DFT results

r²SCAN on HSE06 geometries run on cubic Y2O3, O vacancy (V(O)), charge +1, spin 1/2, about C1 symmetry, nucleus: Y with 5 O at 2.17 to 2.27 Å, 4.23 Å from the atom with the most spin (remark: hardly checked against measurements for such a metal; the orbital term is left out, and may be large; the isotropic part lacks core polarization) finished: ⁸⁹Y Fermi contact coupling a_iso = -45.3 MHz, A_dip(⁸⁹Y) (A∥ = A_iso + 2A_dip) = -6.12 MHz